Calculated properties

Task: estimate the hybrid DFT (HSE06) result for RbMnSb [P4/nmm] (at the lattice parameters of RbMnBi).
Answer: net spin moment 0.00 μ_B/atom